With BEEF-vdW, we obtain for a (110) surface slab of ScNi (roughly 9 Å in thickness, outermost Ni sites occupied by Cu) an electronic density of states near the Fermi level (within about 0.2 eV) of 0.978 states/eV per atom.